DFT results

[GAM] Mg2CdBN3 (P63/mmc): single-crystal elastic constant C44 = 27.76 GPa, Hill-averaged Poisson ratio = 0.333, longitudinal sound velocity vl (polycrystalline) = 6.151 km/s, polycrystalline transverse sound velocity = 3.076 km/s, elastic-constant Debye temperature TD = 422.6 K
[SevenNet-l3i5 (machine-learned potential)] Mn5Fe3 (R32): E_form = 0.05 eV/atom
[MACE-MPA-0 (machine-learned potential)] Sn3Se2Te (P21/m): G_Hill = 19.58 GPa, aggregate Young's modulus Y (VRH) = 50.70 GPa, Hill-averaged Poisson ratio = 0.295, longitudinal sound velocity vl (polycrystalline) = 3.329 km/s, polycrystalline transverse sound velocity = 1.796 km/s, elastic-constant Debye temperature TD = 193.7 K
[WC] VMoN (Imma): electronic density of states near the Fermi level (within about 0.2 eV) = 0.507 states/eV per atom